Calculations on CaSn2Te4 (Cmcm) with r2SCAN+rVV10 yield an E_F-referenced center of mass of the occupied Te 5p partial DOS of -2.71 eV.
Calculations on AmCoCsSe3 (#63) with r2SCAN+rVV10 yield an E_F-referenced center of mass of the occupied Am 5f partial DOS of -0.81 eV, a selenium 4p occupation number per atom of 4.7 and an E_F-referenced center of mass of the occupied Se 4p partial DOS of -2.54 eV.
With r²SCAN, we obtain for Hf2TiAs3 (P-3m1) an E_F-referenced center of mass of the occupied As 4p partial DOS of -4.24 eV.
With r²SCAN, we obtain for Li3PaSe6Zr2 (#12) an E_F-referenced center of mass of the occupied Se 4p partial DOS of -3.98 eV.